formula  symmetry  system  theory  remark  result  observed
TiGe2SiO8  Pmmn  -  r2SCAN  -  ΔHf -2.5 eV/atom  -
ordered Al0.25In0.75  I4/mmm  -  PBEsol  -  calculated density 6.556 g/cm^3; ⟨dNN⟩ 3.160 Å; unit-cell edge length a 4.752 Å; unit cell dimension c 8.334 Å; In–neighbour distance averaged over the 12 closest atoms 3.227 Å; Al–neighbour distance averaged over the 12 closest atoms 3.227 Å  -
Zr4Co2FeNiIn2  Amm2  -  PBE  -  cell volume per atom 17 Å³/atom  -
Sn3PbO4  -  neutral Sn vacancy (site 1 of 2) in a sheet, 32-atom host supercell, chemical potentials taken from the elemental phases  MACE-MPA-0 (machine-learned potential)  -  formation energy 2.2 eV  -
ordered AlP0.75Sb0.25  R3m  Ge on the Al site (site 4 of 4), 1 in every 16 substituted  MACE-MPA-0 (machine-learned potential)  -  energy of substitution 1.7 eV  -
ordered Na0.5Li0.5BO2  Pc  -  SevenNet-l3i5 (machine-learned potential)  -  B0 36 GPa  -
trirutile MgSb2O6  -  neutral Mg vacancy, 36-atom host supercell, chemical potentials taken from the elemental phases  LDA  doubtful: it includes the strain energy of another functional's geometry  formation energy 10.6 eV  -
tetragonal BaO2  -  (0 0 1) face, thickness t = 6.9 Å  PBE  -  E_vac − E_VBM 4.4 eV  -
LiCuInGaO4  P3m1  -  PBE  doubtful: the cell and its end members may not have kept one structure  alloy formation enthalpy from the P-3m1 parent compounds Cu2InGaO4 and Li2InGaO4 -0.270 meV per atom  -
Ba3P4  Fdd2  (010) surface, 9.2 Å film  r2SCAN  -  surface energy σ 0.5 J m-2  -
AgCuCl2  P3m1  (11-20) face, thickness t = 7.9 Å  PBE  -  surface energy σ 0.0 J m-2  -
alpha-W  -  substitutional Nb, 1 in every 32 substituted  PBEsol  -  average DOS within approximately ±0.4 eV of the Fermi level 0.451 states/eV per atom  -
Ni3SO6  R3  -  PBE+U  not the ground state  calculated largest gap near EF 1.572 eV; calculated HOMO-LUMO energy gap ΔEHL 1.572 eV  -
Bi2Cl5F  I4/mmm  -  HSE06@PBE  -  calculated band gap Eg 1.9 eV  -
Mg3CdH2F6  C2/m  -  PBEsol  doubtful: the cell and its end members may not have kept one structure  alloy formation enthalpy from the Cmmm parent compounds Mg3CdF8 and Mg3CdH8 -28.61 meV per atom  -
NaCl-type InAs  -  (0 0 1) face, thickness t = 11.3 Å  PW91  -  work function φ 4.5 eV  InAs (zincblende, F-43m): work function 4.55 eV
TiPtS4  P-3m1  Ga on the Ti site, 1 in every 4 substituted  r2SCAN+rVV10  -  average DOS within approximately ±0.4 eV of the Fermi level 0.153 states/eV per atom  -
Ni2CuSn  Ama2  -  MACE-MPA-0 (machine-learned potential)  -  wavenumber of the lowest-lying optical phonon at the Brillouin zone centre (negative if imaginary) 81.62 1/cm  -
ThRh2  P63/mmc  (10-10) face, thickness t = 16.2 Å  PBEsol  -  surface energy σ 1.8 J m-2  -
MoSn2  P6222  (0001) face, thickness t = 4.9 Å  optB88-vdW  -  work function φ 4.5 eV  -
ordered Sn0.5Ge0.5O2  I41/a  (0 0 1) face, thickness t = 10.7 Å  PBEsol  -  calculated direct gap Eg,dir 1.342 eV  -
MnSb  -  (10-10) film, about 10 Å thick  PBEsol  -  work function φ 4.6 eV  -
Cd2ZnSeTe2  Imm2  (010) surface, 8.7 Å film  PBE  doubtful: it includes the strain energy of another functional's geometry  surface energy σ 0.3 J m-2  -
Li2TaSbN4  C2/m  -  PBE  -  cell volume per atom 11 Å³/atom  -
InTe  C2/m  (010) surface, 8.9 Å film  HSEsol  -  electron affinity (EA) 4.4 eV  -
SiV2MoO10  P-4  atomically thin sheet, 2L  vdW-DF-C09  -  calculated direct gap Eg,dir 1.735 eV  -
BaCdSbF  P4/nmm  (1 0 0) face, thickness t = 6.8 Å  r2SCAN  -  surface energy σ 0.6 J m-2  -
Ti2VFe3  P-3m1  -  rSCAN  doubtful: it includes the strain energy of another functional's geometry  alloy formation enthalpy from the Pm-3m parent compounds TiFe and VFe -32.08 meV per atom  -
BiTeCl  P63mc  atomically thin sheet, 1L  HSEsol  doubtful  electron affinity (EA) 5.0 eV  -
ordered GaTe0.75Se0.25  P3m1  S on the Se site, 1 in every 4 substituted  PBE+D3(BJ)  -  unit-cell edge length a 4.005 Å; unit cell dimension c 16.40 Å; mean dopant-site bond length (CN = 3) 2.450 Å; relative change in volume per atom -0.647 %  -
FeSb2  -  slab cut parallel to the (001) plane, ~8 Å thick, outermost Fe replaced by Ni  rVV10  -  average DOS within approximately ±0.2 eV of the Fermi level 0.878 states/eV per atom; spin polarization around the Fermi energy -30.09 %; maximum site-projected spin moment 1.388 μB  -
ordered Ga1.5Al0.5O3  R3  In on the Al site, 1 in every 4 substituted  PBEsol  doubtful: it includes the strain energy of another functional's geometry  energy of substitution 4.4 eV  -